InGaSe2, sheet, two layers, turned 180°, Se over Se; LDA; calculated minimum direct energy gap 1.376 eV
GaAlSeS, two-dimensional structure, 2L, θ = 180°, Se atop Se; HISS; calculated minimum direct energy gap 3.304 eV
Po2Bi2S, sheet, two layers, parallel, Po over Po; HSE06+D3; calculated minimum direct energy gap 1.104 eV; interlayer binding energy Eb of the two sheets 0.189 J/m²
NiO2, two-dimensional structure, parallel-stacked bilayer, O on top of Ni; LDA (VWN); calculated minimum direct energy gap 1.328 eV
LuOBr, two-dimensional structure; HISS+SOC; calculated minimum direct energy gap 5.611 eV
Ga2TeSe, sheet, two layers, turned 180°, Se over Te; HSEsol; calculated minimum direct energy gap 1.671 eV
PbZnSe2, two-dimensional structure; HSEsol; calculated minimum direct energy gap 1.084 eV
Sb2SSe2, two-dimensional structure, parallel-stacked bilayer, Se on top of S; HSE03; calculated minimum direct energy gap 0.622 eV